We ran r²SCAN molecular dynamics on the recoil ejection of OH from the surface of hydroxylated (001) surface of monoclinic ZrO₂ with 7.5 bridging OH per nm² (OH launched as a whole with 7.275 eV along the outward normal, its O having 2 bonds to surface Zr and lying 0.48 Å below the outermost atom, 1.07 nm² surface cell, T = 0 K, single trajectory) and found that its restoring force on OH at 62.1 fs is 0.42 eV/Å.